DFT results

At the HSE12s level, SrAg2GeSi (#42) shows a mean atomic volume of 21 Å³/atom. According to r2SCAN, InCdGaF6 (#149) (biaxially strained by +1.2% in the (0001) plane) has a lowest optical phonon frequency at Γ (imaginary shown as negative) of 52.44 1/cm, an orientationally averaged electronic relative permittivity εr,∞ of 2.654, a static refractive index n(0) averaged over directions of 1.629 and an optical birefringence (extraordinary minus ordinary) of -0.006. According to MACE-MPA-0 (machine-learned potential), BaCdIn3 (#119) has a bulk modulus K of 33 GPa. At the PBEsol level, MgCd3SeS3 (R3m) shows an electron effective mass m* of 0.14 m₀. At the HSE06 level, Cs2CaMnBr6 (#164) shows an E_form of -1.9 eV per atom. At the HSE06 level, Mg4Te3Se (P63mc) (remark: doubtful: it includes the strain energy of another functional's geometry) shows an energy of mixing ΔE_mix (reference states: MgTe and MgSe, both in space group P63mc) of 9.066 meV per atom. According to PBEsol, Co3Rh (#221) (fixed Ir3Rh cell) (remark: without LO-TO splitting) has a top zone-centre optical mode of 117 1/cm. At the SevenNet-0 (machine-learned potential) level, InGa2AlP4 (P-4m2) (+1% biaxial strain in the (001) plane, other dimensions held) shows an E(ε) − E(0) of 2.185 meV per atom and a mean in-plane normal stress in the tension-positive convention of 1.557 GPa. According to PBEsol, CaMgAg4 (#216) has a lowest optical phonon frequency at Γ (imaginary shown as negative) of 51.49 1/cm, an electron-phonon mass enhancement parameter λ of 0.333 and an electronic mean free path at T = 300 K of 11.13 nm. According to PBEsol, CuAl5 (Pmmm) (on the lattice of AgAl5) has a mean density of states in a window of roughly ±0.2 eV centred on EF of 0.373 states/eV per atom. According to LDA, AuInTe2 (#121) has a theoretical band-gap energy of 1.0 eV. According to mBJ, VInAsF6 (#143) has a net spin moment of 0.3 μ_B/atom. According to PET-MAD-S 1.6 (machine-learned potential), CaHfSe3 (P-1) has an E_form of -1.7 eV per atom. At the r²SCAN+SOC level, WVC2 (#166) (fixed WTiC2 cell) shows a mean density of states in a window of roughly ±0.2 eV centred on EF of 0.564 states/eV per atom and a Fermi-surface average of vF of 5.342 10⁵ m/s. At the PET-OMat-S (machine-learned potential) level, T′-La2PdO4 (fixed La2CuO4 cell) shows a lowest optical phonon frequency at Γ (imaginary shown as negative) of -124.8 1/cm. According to r²SCAN+rVV10, Pb3SnO6 (#148) has a mean atomic volume of 14 Å³/atom.